Computed values

YMgPb [I4/mmm], (112) surface
functional: PBE
E_vac − E_F: 3.96 eV

Cd-doped AlPO4 chabazite with a charge-compensating proton
functional: our DFT code (PBE-D4)
host–guest binding energy for NH3: 141 kJ/mol
host–guest binding energy for H2O: 78.3 kJ/mol
host–guest binding energy for PH3: 84.5 kJ/mol
pore limiting diameter: 2.9 angstrom

CF2Y2 [P-3m1], face: (0 0 1)
functional: r2SCAN
Wulff-shape surface energy Σγ_hkl A_hkl/ΣA_hkl: 0.63 J m⁻²
dominant facet family's share of the equilibrium crystal shape (ECS) area: 54 %
degree of flatness of the equilibrium particle shape: 2.69
particle elongation (Gibbs–Wulff construction): 1
particle sphericity from the Wulff construction: 0.73
5 nm particle formation energy: -2.609 eV per atom

AlTeZr [I4/mmm]
functional: r²SCAN+rVV10
net magnetic moment μ: 0.00 μ_B/atom

LiMgTa4O12 [Cmmm]
functional: r2SCAN
ΔH_f: -2.91 eV per atom

crystal of WS2 grown at anion share 0.65 and a temperature of 950 °C, with niobium doping of 10^20.4 per cm³
functional: VASP (PBEsol)
remark: an upper limit
log10 of the compensating charge concentration in cm⁻³: 12

Ga2SbAs [I-42d]
functional: r²SCAN+rVV10
ρ: 5.51 g cm⁻³
E_compound − E_competing phases: 16 meV per atom
E_coh per atom: 3.29 eV per atom

positive charge carrier (hole) in MgO subjected to +1% and +1% strains
functional: HSE with exact exchange tuned to Koopmans' condition for each design
hopping energy barrier ΔE_hop: 0.0985 eV
optical detrapping energy: 1.78 eV
residual energy E_res once the hole has left: 0.000 eV